{"formula": "MoSi2", "sg": "I4/mmm", "case": "interstitial P", "xc": "PBEsol + defect scattering theory", "remark": "not checked against measurements; only the initial slope, as a whole at.% may add far less; may not be converged with the cell's size", "residual resistivity in the dilute limit (averaged over directions) [μΩ cm per at.%]": 236}
{"formula": "Al3Zr", "sg": "Pm-3m, no. 221", "case": "point defect N_i", "xc": "r2SCAN + defect scattering theory", "remark": "not checked against measurements", "residual resistivity in the dilute limit [μΩ cm per at.%]": 9.70}
{"formula": "RuSi", "sg": "Pm-3m, no. 221", "case": "point defect Al_Ru", "xc": "LAK + defect scattering theory", "remark": "not checked against measurements", "residual resistivity in the dilute limit [μΩ cm per at.%]": 3.54}
{"formula": "RhSi", "sg": "Pnma, no. 62", "case": "point defect Si_Rh", "xc": "r2SCAN + defect scattering theory", "remark": "not checked against measurements; only the initial slope, as a whole at.% may add far less", "residual resistivity in the dilute limit (averaged over directions) [μΩ cm per at.%]": 162, "residual resistivity in the dilute limit (along a) [μΩ cm per at.%]": 362, "residual resistivity in the dilute limit (along b) [μΩ cm per at.%]": 44.0, "residual resistivity in the dilute limit (along c) [μΩ cm per at.%]": 81.6}
{"formula": "Cu", "sg": "Fm-3m, no. 225", "case": "point defect I_Cu", "xc": "PBEsol + defect scattering theory", "residual resistivity in the dilute limit [μΩ cm per at.%]": 9.20}
{"formula": "NiAl", "sg": "Pm-3m, no. 221", "case": "off-center substitutional H at the Ni site", "xc": "RPBE + defect scattering theory", "remark": "not checked against measurements", "residual resistivity in the dilute limit [μΩ cm per at.%]": 5.13}
{"formula": "CoSi", "sg": "P213", "case": "V on Si's site", "xc": "r2SCAN + defect scattering theory", "remark": "not checked against measurements; only the initial slope, as a whole at.% may add far less; may not be converged with the cell's size", "residual resistivity in the dilute limit [μΩ cm per at.%]": 51.6}
{"formula": "Mo3Al", "sg": "Pm-3n, no. 223", "case": "off-center substitutional C at the Mo site", "xc": "RPBE + defect scattering theory", "remark": "not checked against measurements", "residual resistivity in the dilute limit [μΩ cm per at.%]": 38.9}
{"formula": "Al2La", "sg": "Fd-3m, no. 227", "case": "point defect Cl_La", "xc": "LAK + defect scattering theory", "remark": "not checked against measurements", "residual resistivity in the dilute limit [μΩ cm per at.%]": 58.1}
{"formula": "Ag", "sg": "Fm-3m, no. 225", "case": "point defect Ti_Ag", "xc": "r2SCAN + defect scattering theory", "remark": "it's magnetic in only some functionals", "residual resistivity in the dilute limit [μΩ cm per at.%]": 8.34}
{"formula": "TiSi2", "sg": "Fddd", "case": "Zr on Ti's site, with a the shortest axis and c the longest", "xc": "RPBE + defect scattering theory", "remark": "not checked against measurements", "residual resistivity in the dilute limit (averaged over directions) [μΩ cm per at.%]": 0.508}
{"formula": "Al3Ni", "sg": "Pnma", "case": "Ni on Al's site, the 8d Al site", "xc": "RPBE + defect scattering theory", "remark": "not checked against measurements", "residual resistivity in the dilute limit (averaged over directions) [μΩ cm per at.%]": 20.5}
{"formula": "Ni2Al3", "sg": "P-3m1, no. 164", "case": "point defect W_i", "xc": "LAK + defect scattering theory", "remark": "not checked against measurements", "residual resistivity in the dilute limit (averaged over directions) [μΩ cm per at.%]": 50.3}
{"formula": "Al5Mo", "sg": "R-3c, no. 167", "case": "point defect O_i", "xc": "LAK + defect scattering theory", "remark": "not checked against measurements", "residual resistivity in the dilute limit (averaged over directions) [μΩ cm per at.%]": 21.4}
{"formula": "Re2Al", "sg": "I4/mmm, no. 139", "case": "point defect O_i", "xc": "PBEsol + defect scattering theory", "remark": "not checked against measurements", "residual resistivity in the dilute limit (averaged over directions) [μΩ cm per at.%]": 16.4}
{"formula": "ZrAl", "sg": "Cmcm, no. 63", "case": "point defect Zr_i, displacing one Al atom from its lattice site", "xc": "LAK + defect scattering theory", "remark": "not checked against measurements; less reliable, as a host atom has left its site; may depend on the cell's size; another form may be the real one", "residual resistivity in the dilute limit (averaged over directions) [μΩ cm per at.%]": 56.3}
{"formula": "Al3V", "sg": "I4/mmm", "case": "interstitial C, D022 structure", "xc": "RPBE + defect scattering theory", "remark": "not checked against measurements; only the initial slope, as a whole at.% may add far less; may not be converged with the cell's size", "residual resistivity in the dilute limit (averaged over directions) [μΩ cm per at.%]": 85.7}
{"formula": "CoSi2", "sg": "Fm-3m", "case": "Ta on Si's site", "xc": "r2SCAN + defect scattering theory", "remark": "not checked against measurements", "residual resistivity in the dilute limit [μΩ cm per at.%]": 11.0}
{"formula": "IrAl", "sg": "Pm-3m, no. 221", "case": "point defect O_i", "xc": "PBEsol + defect scattering theory", "remark": "not checked against measurements; spin-orbit coupling would change it", "residual resistivity in the dilute limit [μΩ cm per at.%]": 28.2}
{"formula": "Ru", "sg": "P63/mmc", "case": "interstitial H", "xc": "PBEsol + defect scattering theory", "residual resistivity in the dilute limit (averaged over directions) [μΩ cm per at.%]": 0.299}
{"formula": "Al3Hf", "sg": "I4/mmm", "case": "Cl on Al's site, the 4d Al site, D022 structure", "xc": "LAK + defect scattering theory", "remark": "not checked against measurements", "residual resistivity in the dilute limit (averaged over directions) [μΩ cm per at.%]": 18.0}
{"formula": "CuAl2", "sg": "I4/mcm, no. 140", "case": "point defect C_i", "xc": "PBEsol + defect scattering theory", "remark": "not checked against measurements", "residual resistivity in the dilute limit (averaged over directions) [μΩ cm per at.%]": 9.04}
{"formula": "Al", "sg": "Fm-3m, no. 225", "case": "point defect Ar_Al", "xc": "LAK + defect scattering theory", "residual resistivity in the dilute limit [μΩ cm per at.%]": 4.77}
{"formula": "NbSi2", "sg": "P6_222, no. 180", "case": "point defect Vac_Nb", "xc": "r2SCAN + defect scattering theory", "remark": "not checked against measurements", "residual resistivity in the dilute limit (averaged over directions) [μΩ cm per at.%]": 75.2, "residual resistivity in the dilute limit (along a) [μΩ cm per at.%]": 94.6, "residual resistivity in the dilute limit (along c) [μΩ cm per at.%]": 36.3}